{"formula": "MgCuZn2O4", "sg": "Cm", "xc": "MACE-MPA-0 (machine-learned potential)", "enthalpy of formation [eV/atom]": -1.59}
{"formula": "modified-fluorite ruthenium(IV) oxide", "xc": "r2SCAN", "enthalpy of formation [eV/atom]": -1.16, "experiment": "RuO2 (P42/mnm): formation enthalpy = -305 kJ/mol"}
{"formula": "Al1 As3 Sc2", "sg": "#187", "xc": "PBEsol", "enthalpy of formation [eV/atom]": -0.89}
{"formula": "Cd1 Li2 Sn1", "sg": "#225", "xc": "PBEsol", "enthalpy of formation [eV/atom]": -0.35}